Simulation summary

1. gaseous MoPhF5, name: pentafluoro(phenyl)molybdenum: ωB97X-D3(BJ) Mo(center)–C(ligand) distance 2.099 Å, minimum Mo–F distance between central atom and ligand 1.833 Å, longest center-to-ligand Mo–F distance 1.845 Å, smallest angle between Mo–C and Mo–F bonds at the same Mo atom 79 °, largest carbon–molybdenum–fluorine bond angle 146 °, minimum F-Mo-F angle 80 °
2. gas-phase ligand exchange MoH2Cp2 + Al(CH3)3 → MoH2(CH3)Cp + Al(CH3)2Cp: ωB97X-D3(BJ) new Mo–C bond length in the first product 2.08 Å, first-product Mayer bond order for the newly created Mo–C bond 1.01, Hirshfeld partial charge on the Mo atom of the first product 0.46 e, distance between the newly bonded Al and C atoms in the second product 2.26 Å, Mayer bond order of the new Al-C bond in the second product 1.88, partial atomic charge of aluminum in the second product (Hirshfeld method) 0.50 e
3. gaseous [MoEt4]2: PBE0-D3(BJ) (remark: a ground state's spin is unsure) coordination bond length Mo-C, central atom to ligand 2.097 Å, IAO net atomic charge on the central molybdenum atom 1.09 e, q(Mo) of the central atom from Bader analysis 1.54 e, internuclear distance between the central atoms 4.711 Å
4. gaseous Mo(CO)(PF3)⁺, sextet, cation of: carbonyl(trifluorophosphine)molybdenum: ωB97X-D3(BJ) (remark: a ground state's spin is unsure) Mo–C distance 2.261 Å, Mo–P distance 2.575 Å, θ_C-Mo-P 179 °
5. gaseous MoEt, name: ethylmolybdenum: ωB97X-D3(BJ) Mo(center)–C(ligand) distance 2.127 Å
6. gaseous Mo(CO)2(NO)⁻, singlet, anion of: dicarbonyl(nitrosyl)molybdenum: ωB97X-D3(BJ) Mo(center)–C(ligand) distance 1.918 Å, Mo–N distance 1.784 Å, C–Mo–C valence angle 75 °, smallest angle between Mo–C and Mo–N bonds at the same Mo atom 105 °, largest carbon–molybdenum–nitrogen bond angle 106 °
7. product complex of the gas-phase protolysis Mo(CH2CHCH2)Cp(CO)2 + N2H4 → Mo(CH2CHCH2)(NH2NH)(CO)2 + CpH, singlet: ωB97X-D3(BJ) interatomic distance R(Mo-C) for the bond cleaved during the reaction 2.54 Å, bond order (Mayer) of the Mo–C bond broken on going from reactants to products 0.71, interatomic distance R(H-N) for the bond cleaved during the reaction 2.29 Å, bond order (Mayer) of the H–N bond broken on going from reactants to products 0.00, r(Mo–N) for the bond made in the reaction 2.12 Å, molybdenum-nitrogen bond order from Mayer analysis for the bond that the reaction forms 1.33
8. reactant complex of the gas-phase ligand exchange Mo(CH2CHCH2)Cp(CO)2 + AlH3 → MoH(CH2CHCH2)(CO)2 + AlH2Cp, singlet: ωB97X-D3(BJ) interatomic distance R(Mo-C) for the bond cleaved during the reaction 2.29 Å, bond order (Mayer) of the Mo–C bond broken on going from reactants to products 2.00, interatomic distance R(Al-H) for the bond cleaved during the reaction 1.60 Å, bond order (Mayer) of the Al–H bond broken on going from reactants to products 0.94, r(Mo–H) for the bond made in the reaction 4.23 Å, molybdenum-hydrogen bond order from Mayer analysis for the bond that the reaction forms 0.00
9. gaseous Mo(CF3)Cl5, name: pentachloro(trifluoromethyl)molybdenum: ωB97X-D3(BJ) Mo–C distance 2.219 Å, minimum Mo–Cl distance between central atom and ligand 2.227 Å, longest center-to-ligand Mo–Cl distance 2.349 Å, smallest angle between Mo–C and Mo–Cl bonds at the same Mo atom 72 °, largest carbon–molybdenum–chlorine bond angle 151 °, minimum Cl-Mo-Cl angle 79 °
10. the gas-phase ligand exchange MoOF4 + Al(CH3)3 → MoO(CH3)F3 + Al(CH3)2F: ωB97X-D3(BJ) new Mo–C bond length in the first product 2.11 Å, first-product Mayer bond order for the newly created Mo–C bond 1.09, Hirshfeld partial charge on the Mo atom of the first product 1.04 e, distance between the newly bonded Al and F atoms in the second product 1.67 Å, Mayer bond order of the new Al-F bond in the second product 1.06, partial atomic charge of aluminum in the second product (Hirshfeld method) 0.65 e
11. product complex of the gas-phase protolysis Mo(CH2CHCH2)Cp(CO)2 + CH3OH → Mo(CH3O)Cp(CO)2 + CH3CHCH2, singlet: ωB97X-D3(BJ) interatomic distance R(Mo-C) for the bond cleaved during the reaction 2.30 Å, bond order (Mayer) of the Mo–C bond broken on going from reactants to products 1.33, interatomic distance R(H-O) for the bond cleaved during the reaction 3.36 Å, bond order (Mayer) of the H–O bond broken on going from reactants to products 0.00, r(Mo–O) for the bond made in the reaction 2.04 Å, molybdenum-oxygen bond order from Mayer analysis for the bond that the reaction forms 0.76
12. gaseous Mo(CO)2(PH3)⁻, doublet, anion of: dicarbonyl(phosphine)molybdenum: ωB97X-D3(BJ) Mo(center)–C(ligand) distance 1.882 Å, Mo–P distance 2.282 Å, C–Mo–C valence angle 84 °, θ_C-Mo-P 84 °
13. gaseous MoMeF⁻, sextet, anion of: fluoro(methyl)molybdenum: ωB97X-D3(BJ) (remark: a ground state's spin is unsure) Mo–C distance 2.268 Å, Mo–F distance 2.077 Å, θ_C-Mo-F 180 °
14. gaseous Mo(CO)2(NH3), name: amminedicarbonylmolybdenum: ωB97X-D3(BJ) (remark: a ground state's spin is unsure) Mo(center)–C(ligand) distance 1.872 Å, Mo–N distance 2.245 Å, C–Mo–C valence angle 85 °, θ_C-Mo-N 96 °
15. gaseous Mo(CO)4(PF3)⁻, doublet, anion of: tetracarbonyl(trifluorophosphine)molybdenum: ωB97X-D3(BJ) Mo(center)–C(ligand) distance 2.028 Å, Mo–P distance 2.204 Å, minimum C-Mo-C angle 89 °, max. bond angle C-Mo-C 172 °, smallest angle between Mo–C and Mo–P bonds at the same Mo atom 93 °, largest carbon–molybdenum–phosphorus bond angle 95 °
16. intermediate of the gas-phase ligand exchange Mo(CH2CHCH2)Cp(CO)2 + BH3 → MoHCp(CO)2 + BH2CH2CHCH2, singlet, with both the old and the new bonds: ωB97X-D3(BJ) interatomic distance R(Mo-C) for the bond cleaved during the reaction 2.29 Å, bond order (Mayer) of the Mo–C bond broken on going from reactants to products 1.28, interatomic distance R(B-H) for the bond cleaved during the reaction 1.37 Å, bond order (Mayer) of the B–H bond broken on going from reactants to products 0.41, r(Mo–H) for the bond made in the reaction 1.81 Å, molybdenum-hydrogen bond order from Mayer analysis for the bond that the reaction forms 0.49
17. gaseous MoMeF3, name: trifluoro(methyl)molybdenum: ωB97X-D3(BJ) Mo–C distance 2.074 Å, Mo(center)–F(ligand) distance 1.854 Å, smallest angle between Mo–C and Mo–F bonds at the same Mo atom 99 °, largest carbon–molybdenum–fluorine bond angle 100 °, F–Mo–F valence angle 117 °
18. gaseous Mo(C6H6)2: PBE0-D3(BJ) coordination bond length Mo-C, central atom to ligand 2.266 Å, IAO net atomic charge on the central molybdenum atom 0.38 e, q(Mo) of the central atom from Bader analysis 0.94 e
19. the transition state of the gas-phase protolysis MoH2Cp2 + HI → MoH2CpI + CpH, singlet path: ωB97X-D3(BJ) length of the breaking Mo–C bond 2.19 Å, Mayer bond order for the Mo-C bond being cleaved 2.51, length of the breaking H–I bond 2.54 Å, Mayer bond order for the H-I bond being cleaved 0.14, Mo-I distance (forming bond) 3.75 Å, Mayer bond order of the forming Mo-I bond 0.24
20. gaseous Mo(CO)2, name: dicarbonylmolybdenum: ωB97X-D3(BJ) (remark: a ground state's spin is unsure) Mo(center)–C(ligand) distance 1.906 Å, C–Mo–C valence angle 76 °
21. gas-phase ligand exchange Mo(CH2CHCH2)Cp(CO)2 + Al(CH3)3 → Mo(CH2CHCH2)(CH3)(CO)2 + Al(CH3)2Cp: ωB97X-D3(BJ) length of the reacting Mo–C bond in the first reactant 2.29 Å, Mo-C Mayer BO (reacting bond, reactant 1) 1.94, Hirshfeld charge of Mo in the first reactant 0.38 e, second reactant's reacting Al–C bond length 1.96 Å, BO_Mayer(Al–C) of the reacting bond in reactant 2 1.05, Hirshfeld charge on Al in the second reactant 0.59 e
22. gaseous MoEtCl4, name: tetrachloro(ethyl)molybdenum: ωB97X-D3(BJ) Mo(center)–C(ligand) distance 2.106 Å, minimum Mo–Cl distance between central atom and ligand 2.230 Å, longest center-to-ligand Mo–Cl distance 2.288 Å, smallest angle between Mo–C and Mo–Cl bonds at the same Mo atom 83 °, largest carbon–molybdenum–chlorine bond angle 129 °, minimum Cl-Mo-Cl angle 90 °
23. gas-phase reaction MoO2Br2 + Si(CH3)(OSiH3)3 → MoO2(CH3)Br + SiBr(OSiH3)3, second reactant: a molecular model of a methyl; surface modeled: a low-k organosilicate: ωB97X-D3(BJ) new Mo–C bond length in the first product 2.09 Å, first-product Mayer bond order for the newly created Mo–C bond 1.07, Hirshfeld partial charge on the Mo atom of the first product 0.86 e, distance between the newly bonded Si and Br atoms in the second product 2.22 Å, Mayer bond order of the new Si-Br bond in the second product 1.08, reaction-site Si charge in product 2 (Hirshfeld partitioning) 0.55 e
24. reactant complex of the gas-phase ligand exchange MoH2Cp2 + AlH3 → MoH3Cp + AlH2Cp, singlet: ωB97X-D3(BJ) interatomic distance R(Mo-C) for the bond cleaved during the reaction 2.24 Å, bond order (Mayer) of the Mo–C bond broken on going from reactants to products 2.52, interatomic distance R(Al-H) for the bond cleaved during the reaction 1.61 Å, bond order (Mayer) of the Al–H bond broken on going from reactants to products 0.93, r(Mo–H) for the bond made in the reaction 3.60 Å, molybdenum-hydrogen bond order from Mayer analysis for the bond that the reaction forms 0.00
25. gas-phase ligand exchange Mo(CH2CHCH2)Cp(CO)2 + AlH3 → MoH(CH2CHCH2)(CO)2 + AlH2Cp: ωB97X-D3(BJ) length of the reacting Mo–C bond in the first reactant 2.29 Å, Mo-C Mayer BO (reacting bond, reactant 1) 1.94, Hirshfeld charge of Mo in the first reactant 0.38 e, second reactant's reacting Al–H bond length 1.59 Å, BO_Mayer(Al–H) of the reacting bond in reactant 2 0.95, Hirshfeld charge on Al in the second reactant 0.49 e
26. product complex of the gas-phase protolysis MoH2Cp2 + N2H4 → MoH2(NH2NH)Cp + CpH, singlet: ωB97X-D3(BJ) interatomic distance R(Mo-C) for the bond cleaved during the reaction 2.30 Å, bond order (Mayer) of the Mo–C bond broken on going from reactants to products 1.28, interatomic distance R(H-N) for the bond cleaved during the reaction 2.57 Å, bond order (Mayer) of the H–N bond broken on going from reactants to products 0.00, r(Mo–N) for the bond made in the reaction 2.07 Å, molybdenum-nitrogen bond order from Mayer analysis for the bond that the reaction forms 1.42
27. the gas-phase ligand exchange MoOCl4 + Zn(C2H5)2 → MoO(C2H5)Cl3 + Zn(C2H5)Cl: ωB97X-D3(BJ) new Mo–C bond length in the first product 2.16 Å, first-product Mayer bond order for the newly created Mo–C bond 1.00, Hirshfeld partial charge on the Mo atom of the first product 0.80 e, distance between the newly bonded Zn and Cl atoms in the second product 2.11 Å, Mayer bond order of the new Zn-Cl bond in the second product 1.02, partial atomic charge of zinc in the second product (Hirshfeld method) 0.50 e
28. gaseous Mo(iBu)Cl5: PBE0-D3(BJ) coordination bond length Mo-C, central atom to ligand 2.215 Å, min. d(Mo-Cl) (central atom–ligand) 2.263 Å, upper end of the range of central Mo to ligand Cl distances 2.385 Å, IAO net atomic charge on the central molybdenum atom 1.20 e, q(Mo) of the central atom from Bader analysis 2.09 e
29. gaseous MoCp(OMe)⁺, quartet, cation of: (cyclopentadienyl)(methoxo)molybdenum: ωB97X-D3(BJ) Mo(center)–C(ligand) distance 2.307 Å, Mo–O distance 1.812 Å, angle subtended at Mo by the cyclopentadienyl ring centre and the O atom 180 °
30. product complex of the gas-phase silylation MoCp(CO)2(NO) + SiH4 → Mo(SiH3)(CO)2(NO) + CpH, singlet: ωB97X-D3(BJ) interatomic distance R(Mo-C) for the bond cleaved during the reaction 2.27 Å, bond order (Mayer) of the Mo–C bond broken on going from reactants to products 2.07, interatomic distance R(H-Si) for the bond cleaved during the reaction 2.98 Å, bond order (Mayer) of the H–Si bond broken on going from reactants to products 0.00, r(Mo–Si) for the bond made in the reaction 2.55 Å, molybdenum-silicon bond order from Mayer analysis for the bond that the reaction forms 0.66
31. the product complex of the gas-phase silylation Mo(CH2CHCH2)Cp(CO)2 + SiH4 → Mo(CH2CHCH2)(SiH3)(CO)2 + CpH, singlet: ωB97X-D3(BJ) interatomic distance R(Mo-C) for the bond cleaved during the reaction 2.22 Å, bond order (Mayer) of the Mo–C bond broken on going from reactants to products 2.31, interatomic distance R(H-Si) for the bond cleaved during the reaction 3.50 Å, bond order (Mayer) of the H–Si bond broken on going from reactants to products 0.00, r(Mo–Si) for the bond made in the reaction 2.54 Å, molybdenum-silicon bond order from Mayer analysis for the bond that the reaction forms 0.69
32. gaseous Mo(vinyl)F5⁻, doublet, anion of: pentafluoro(vinyl)molybdenum: ωB97X-D3(BJ) Mo(center)–C(ligand) distance 2.127 Å, minimum Mo–F distance between central atom and ligand 1.855 Å, longest center-to-ligand Mo–F distance 1.936 Å, smallest angle between Mo–C and Mo–F bonds at the same Mo atom 81 °, largest carbon–molybdenum–fluorine bond angle 163 °, minimum F-Mo-F angle 83 °